(101) surface of α-cristobalite SiO2 with a single-silanol density of 4.9 nm⁻², C atom (in C8H24N4Ta; bonded to 3 H and N; one of 8 alike) of the adsorbed product of the step O-H* + Ta(NMe2)5 → O-Ta(NMe2)4* + HNMe2, at a coverage of 0.61/nm² by r2SCAN ΔSCF on r2SCAN+rVV10 geometries (remark: its lab check passed, but had no case like this; the product may have lower forms) => C 1s binding energy (referenced to the vacuum level of the adsorbate-free surface, calibrated to one measured line) 291.10 eV
clean (111) surface of copper, C atom (bonded to 2 H and 2 C; one of 2 alike) of intact adsorbed BuSH, at a coverage of 1.14/nm² by PBEsol ΔSCF on r2SCAN+rVV10 geometries (remark: its lab check passed, but had no case like this; the hole is probably overscreened in this small cell) => C 1s binding energy (referenced to the Fermi level, calibrated to one measured line) 284.91 eV
Si(100)-(2×1) with two Cl atoms per dimer, one at each end, C atom (in CH3; bonded to 3 H, and to Si of the surface) of reacted HfCp2Me2 (split into C11H13ClHf (with Cl from the slab, with no bond to the surface) and CH3 (on Si)), at a coverage of 0.85/nm² by r2SCAN ΔSCF on r2SCAN+rVV10 geometries (remark: its lab check passed, but had no case like this; other products may be lower) => C 1s binding energy (referenced to the vacuum level of the adsorbate-free surface, calibrated to one measured line) 289.05 eV
clean (110) surface of tungsten, C atom (in C3H9Si; bonded to 3 H and Si) of reacted SiHMe3 (split into C3H9Si (on W) and H (on W)), at a coverage of 0.88/nm² by PBEsol ΔSCF on r2SCAN+rVV10 geometries (remark: its lab check passed, but had no case like this; other products may be lower) => C 1s binding energy (referenced to the Fermi level, calibrated to one measured line) 283.82 eV
clean AlN(10-10), C atom (in C3H9Si; bonded to 3 H and Si; one of 2 alike) of reacted SiMe3Cl (split into C3H9Si (on Al and N) and Cl (on Al)), at a coverage of 1.08/nm² by PBEsol ΔSCF on r2SCAN+rVV10 geometries (remark: its lab check passed, but had no case like this; other products may be lower) => C 1s binding energy (referenced to the vacuum level of the adsorbate-free surface, calibrated to one measured line) 288.86 eV
surface-hydroxylated (0001) α-Al2O3 (areal density of bridging OH = 15.3 nm⁻²), C atom (in C2H5Zn; bonded to 2 H, C and Zn) of the adsorbed product of the step O-H* + ZnEt2 → O-ZnEt* + C2H6, at a coverage of 0.73/nm² by PBEsol ΔSCF on r2SCAN+rVV10 geometries (remark: its lab check passed, but had no case like this; the product may have lower forms) => C 1s binding energy (referenced to the vacuum level of the adsorbate-free surface, calibrated to one measured line) 288.07 eV
bare NiSi(010), in the setting Pnma, whose b is the shortest axis, C atom (in C2H3O; bonded to O and C, and to Si and Ni of the surface) of reacted acetic acid (split into C2H3O (on Ni and Si) and OH (on Si)), coverage 0.89 per nm² by PBEsol ΔSCF on r2SCAN+rVV10 geometries (remark: its lab check passed, but had no case like this; the thin slab distorts; the surface is metastable, as it has a lower form; other products may be lower) => C 1s binding energy (referenced to the Fermi level, calibrated to one measured line) 284.58 eV
hydroxylated monoclinic ZrO2(-111) surface (4.5 bridging OH/nm²), C atom (in C6H17N2OZr; bonded to 3 H and C; one of 2 alike) of the adsorbed product of the step O-Zr(NEtMe)3* + H2O → O-Zr(NEtMe)2(OH)* + HNEtMe (earlier: Zr(NEtMe)4 binds at O-H and loses NEtMe as HNEtMe), at a coverage of 0.75/nm² by r2SCAN ΔSCF on r2SCAN+rVV10 geometries (remark: its lab check passed, but had no case like this; the product may have lower forms) => C 1s binding energy (referenced to the vacuum level of the adsorbate-free surface, calibrated to one measured line) 289.76 eV
Mo(110)-(2×1) with 0.5 ML of O in threefold hollow sites, C atom (bonded to 3 H and C) of intact adsorbed BuSH, at a coverage of 0.89/nm² by PBEsol ΔSCF on r2SCAN+rVV10 geometries (remark: its lab check passed, but had no case like this; at best metastable, as a reacted form is lower; the hole is probably overscreened in this small cell) => C 1s binding energy (referenced to the Fermi level, calibrated to one measured line) 284.55 eV
amorphous HfO2 with 6.7 OH per nm², C atom (bonded to 2 H, O and C) of intact adsorbed SiMe3(OEt), coverage 0.84 per nm² by r2SCAN ΔSCF on r2SCAN+rVV10 geometries (remark: its lab check passed, but had no case like this; one small patch, and a learned potential made the glass) => C 1s binding energy (referenced to the vacuum level of the adsorbate-free surface, calibrated to one measured line) 291.12 eV
gaseous cyclohexene, C atom (bonded to H and 2 C; one of 2 alike), isolated molecule by HSE06 ΔSCF on r2SCAN+rVV10 geometries => binding energy Eb of the carbon 1s level with respect to the vacuum level on a scale anchored to one measured peak 290.04 eV, ΔEB(C 1s) relative to C bound to 4 H in CH4(g) -0.80 eV
clean TiN(100), C atom (bonded to N and 2 C; 3.3 Å above the adsorbate-free surface's top heavy atom) of intact adsorbed benzotriazole, at a coverage of 0.86/nm² by RPBE ΔSCF on r2SCAN+rVV10 geometries (remark: its lab check passed, but had no case like this) => C 1s binding energy (referenced to the Fermi level, calibrated to one measured line) 285.94 eV